Computed values

Within r2SCAN meta-GGA, EuPt2Al2 (Fmmm) is found to have a volume of 19.4 Å³ per atom.
Within r2SCAN+rVV10, Na2Pt(OH)6 (P-3) is found to have a formation energy of -1.22 eV per atom.
HoAgSe2 (P212121) was studied in r2SCAN meta-GGA (remark: 4f moments left out), where its magnetic moment equals 0.00 μB per atom.
Within r2SCAN+U, MnCl2 (Pnnm) is found to have a formation energy of -1.62 eV per atom. Experiment gives MnCl2 (CdCl2 type, R-3m) a formation enthalpy of -115.2 kcal/mol (298 K).